DFT results

Compound; Case; Theory; Remark; Result
zircon (ZrSiO4); V_O, charge +1, spin 1/2, about Cs symmetry, nucleus: Zr with 8 O at 2.11 to 2.29 Å, 3.66 Å from the atom with the most spin; hybrid DFT (HSE06); this charge is never the stable one; "quadrupole coupling eQVzz/h of ⁹¹Zr 22.4 MHz; field-gradient asymmetry η 0.51; net spin on the atom (in its Voronoi cell) 0.010 electrons; net s spin on the atom (in its PAW sphere) 0.003 electrons; net p spin on the atom (in its PAW sphere) 0.001 electrons; net d spin on the atom (in its PAW sphere) 0.006 electrons"
OCH3-functionalized α-cristobalite SiO2(101) (4.9 groups/nm²); "Cl atom (in AlCl2; bonded to Al; one of 2 alike) of reacted AlCl3 (split into AlCl2 (on O) and CH3Cl (with CH3 from the slab, with no bond to the surface)), coverage = 0.61/nm2"; r²SCAN ΔSCF on r²SCAN+rVV10 geometries; "not checked against measurements; other products may be lower"; "core-level Cl 2p3/2 binding-energy shift (relative to Cl bonded to Al in gaseous AlCl3) -2.81 eV; initial-state part of the Cl 2p3/2 shift (relative to Cl bonded to Al in gaseous AlCl3) -1.99 eV; final-state (screening) part of the Cl 2p3/2 shift (relative to Cl bonded to Al in gaseous AlCl3) -0.82 eV"